Calculations on the gas-phase dissociative electron attachment e⁻ + Rh(EtCp)2 → Rh(EtCp)⁻ + EtCp with ωB97M-V//ωB97X-D3(BJ) (remark: not checked against measurements) yield a thermochemical threshold at 0 K of 3.26 eV.